DFT results

Cl at the (221)[1$\bar{1}$0] Σ9 STGB of bcc Mo, 1.12 solute atoms per nm²
functional: PBEsol
remark: the same calculation in r2SCAN missed its lab check
segregation energy at the most stable site, relative to the most stable site in bulk Mo (negative = bound): -2.07 eV